First-principles data

compound & symmetry & system & method & remark & surface energy [J m-2] \\
\hline
tetragonal Zr2Co2Sn (100) surface & P4/mbm, no. 127 & film thickness 3.5 Å & HSEsol & doubtful: it includes the strain energy of another functional's geometry & 2.06 \\
hexagonal HfV6Ge6 (10-11) surface & P6/mmm, no. 191 & film thickness 11.7 Å & r2SCAN+SOC & doubtful: it includes the strain energy of another functional's geometry & 1.99 \\
monoclinic LaCu2F6 (110) surface & C2/m, no. 12 & film thickness 3.7 Å & DFT-PBEsol & - & 0.27 \\
Ta2NbRu2Cu & P4mm & (110) surface, 8.5 Å film & DFT-PBEsol & - & 2.34 \\
monoclinic La3PSe2 (010) surface & C2/m, no. 12 & film thickness 12.7 Å & HSE12s & doubtful: it includes the strain energy of another functional's geometry & 1.24 \\
trigonal In3GaAs4 (11-20) surface & P3m1, no. 156 & film thickness 6.3 Å & DFT-PBEsol & - & 0.51 \\
trigonal RbMgIrCl6 (11-20) surface & P312, no. 149 & film thickness 6.3 Å & DFT (LDA) & doubtful: it includes the strain energy of another functional's geometry & 0.49 \\
CaCoNi2Ga4 & R-3m & (11-20) surface, 10.0 Å film & HSE12s & doubtful: it includes the strain energy of another functional's geometry & 1.25 \\
γ-TeO2 (100) surface & - & film thickness 10.7 Å & MACE-MPA-0 (machine-learned potential) & - & 0.49 \\
rhombohedral RbNaHg2Br6 (11-20) surface & R-3, no. 148 & film thickness 3.6 Å & HSE12s+SOC & doubtful: it includes the strain energy of another functional's geometry & 0.05 \\
rhombohedral Pd3S2 (10-11) surface & R32, no. 155 & film thickness 8.7 Å & TM & doubtful: it includes the strain energy of another functional's geometry & 0.72 \\
tetragonal Sr2Pd (101) surface & I4/mcm, no. 140 & film thickness 10.1 Å & HSE12s & doubtful: it includes the strain energy of another functional's geometry & 0.44 \\
rhombohedral SrCaNiZn (11-20) surface & R3m, no. 160 & film thickness 6.3 Å & MACE-MPA-0 (machine-learned potential) & - & 0.61 \\
CdS & R3m & (11-20) surface, 10.3 Å film & DFT-HSE06 & - & 0.38 \\
rhombohedral CaIrGaAl (11-20) surface & R3m, no. 160 & film thickness 12.8 Å & BEEF-vdW & doubtful: it includes the strain energy of another functional's geometry & 1.18 \\
orthorhombic MgPb2Sn2Se5 (100) surface & Imm2, no. 44 & film thickness 8.3 Å & PET-OMat-S (machine-learned potential) & - & 0.26 \\
monoclinic Mg2CdZnSe4 (010) surface & Cm, no. 8 & film thickness 4.2 Å & DFT-HSE06 & - & 0.31 \\
Mg3Si2 & P43212 & (100) surface, 7.8 Å film & MS-PBEl & doubtful: it includes the strain energy of another functional's geometry & 0.67 \\
tetragonal BaIr4Si4 (001) surface & I4/m, no. 87 & film thickness 4.1 Å & r2SCAN+SOC & doubtful: it includes the strain energy of another functional's geometry & 1.57 \\
monoclinic K2SnBr4 (001) surface & C2/m, no. 12 & film thickness 15.7 Å & DFT-PBEsol & - & 0.13 \\
orthorhombic TaPt2Ni (100) surface & Pmmn, no. 59 & film thickness 11.0 Å & optB86b-vdW & doubtful: it includes the strain energy of another functional's geometry & 2.38 \\
tetragonal In4GaP4As (100) surface & I-4m2, no. 119 & film thickness 6.2 Å & HISS+SOC & doubtful: it includes the strain energy of another functional's geometry & 0.81 \\
tetragonal VCu2 (100) surface & I4/mmm, no. 139 & film thickness 8.8 Å & AM05 & doubtful: it includes the strain energy of another functional's geometry & 2.69 \\
hexagonal Li6AsSb (11-20) surface & P-6m2, no. 187 & film thickness 4.5 Å & SevenNet-0 (machine-learned potential) & - & 0.43 \\
monoclinic Mg2CdTe3 (010) surface & Cc, no. 9 & film thickness 13.7 Å & DFT-PBEsol & - & 0.32 \\
hexagonal La3Au2Ag3 (10-10) surface & P-62m, no. 189 & film thickness 19.3 Å & DFT-HSE06 & doubtful: it includes the strain energy of another functional's geometry & 1.09 \\
tetragonal NpIr2Si2 (100) surface & P4/nmm, no. 129 & film thickness 4.1 Å & DFT-PBEsol & not the ground state & 1.86 \\
orthorhombic LiCaBi (100) surface & Pnma, no. 62 & film thickness 15.4 Å & vdW-DF-C09 & doubtful: it includes the strain energy of another functional's geometry & 1.13 \\
orthorhombic SrS3 (010) surface & Aea2, no. 41 & film thickness 12.1 Å & DFT (LDA) & doubtful: it includes the strain energy of another functional's geometry & 0.40 \\
hexagonal Mn2Co2SiGe (11-20) surface & P-6m2, no. 187 & film thickness 7.9 Å & DFT (LDA) & doubtful: it includes the strain energy of another functional's geometry & 2.39 \\
tetragonal Ag3Cu2 (110) surface & P4/mmm, no. 123 & film thickness 8.0 Å & EAM (force field) & - & 1.04 \\
tetragonal Zr2TiO6 (100) surface & P42/mnm, no. 136 & film thickness 4.8 Å & DFT (LDA) & doubtful: it includes the strain energy of another functional's geometry & 1.23 \\